First-principles data

Compound	Symmetry	Case	Theory	Remark	Result	experimental value
W2PtNi	C2/m	-	PBEsol	-	mean density of states in a window of roughly ±0.2 eV centred on E_F 0.883 states/eV per atom; average v_F 4.425 10⁵ m/s	-
In2Ga2Se3Te	Cm	+2% equibiaxial strain in (100)	PBE+D3(BJ)	-	volume 28.9 Å³ per atom	-
TiNbMo2	C2/m	-	PET-OMat-S (machine-learned potential)	-	arithmetic mean of the Voigt and Reuss shear moduli 42.32 GPa; isotropic Young's modulus in the Voigt–Reuss–Hill (VRH) scheme 118.1 GPa; Hill-averaged Poisson ratio 0.395; polycrystalline P-wave velocity 5.393 km s⁻¹; v_t (polycrystal) 2.246 km s⁻¹; Debye temperature Θ_D from the average sound velocity 297.4 K	-
silver sulfide (Ag2S)	Cmcm	-	PBEsol	without LO-TO splitting	highest phonon wavenumber at q = 0 (without LO–TO splitting) 294 cm-1	-
TiNbRuAl	F-43m	at 10 GPa	PBE	-	cell parameter a 6.223 angstrom; mass per unit volume 7.408 g/cm^3; average distance from each atom to its closest neighbor 2.695 angstrom; shortest Ti–X distance (X in the first shell) 2.695 angstrom; longest Ti bond length in the first coordination shell 2.695 angstrom; ΔV/V -5.194 %	-
NiInSn	Cm	-	PBEsol	-	heat of formation -0.10 eV/atom	-
fluorite-type strontium fluoride	-	under an applied pressure of 2 GPa	PBE	without LO-TO splitting	highest phonon wavenumber at q = 0 (without LO–TO splitting) 283 cm-1	SrF2 (fluorite, Fm-3m) at ambient pressure: highest zone-centre phonon 383 cm⁻¹ (300 K)
Pb4MnS2Te3	C2/m	+1% biaxial strain in the (001) plane	PBE	-	maximum spin magnetic moment on a single atom 4.673 μ_B	-